Simulation summary

Crystal, Case, Theory, O-Zr bond length (min) [angstrom], Maximum bond distance r_max(O–Zr) [angstrom], Bond length between surface O and adsorbate C [angstrom]
hydroxylated m-ZrO2(-111) at a bridging OH coverage of 4.5 nm⁻², "surface O atom (bonded to 3 Zr, and to C of the adsorbate; 0.6 Å below the adsorbate-free surface's top heavy atom) beside intact adsorbed hexafluorobutadiene, surface coverage 0.75 nm⁻²", r2SCAN+rVV10, 2.22, 2.71, 1.34